crystal  space group  system  functional  remark  theoretical band-gap energy [eV]
AuIn3  -  (100) film, about 10 Å thick, with Ag for the outermost In  HSE06  -  0.00
Al2CuLaNi  P4/nmm  -  rMS-RPBEl  -  0.00
AlC2Nb(11-20) slab  R-3m  film thickness 4.7 Å  r2SCAN  -  0.00
Ta4ZnGaC2  P-6m2  -  HSE06  -  0.00
CaCuSn(10-10) slab  P-62m  film thickness 6.4 Å  HSE06  -  0.00
HfN2Zn(10-10) slab  R-3m  film thickness 9.5 Å  HSE06  -  0.00
Al2MoRu3(110) slab  P4/mmm  film thickness 6.3 Å  PBEsol  -  0.00
PTeY2  R-3m  -  HSE06  -  0.00
AgZr4(110) slab  I4/m  film thickness 15.1 Å  TM  -  0.00
Nb2VSe4  C2/m  (010) surface, 6.9 Å film  HSE06  not the ground state; doubtful  0.35
Rh2Y2Zn(010) slab  Immm  film thickness 8.7 Å  HSE06  -  0.00
Ca2SiTe4  Cmmm  -  PBEsol  -  0.00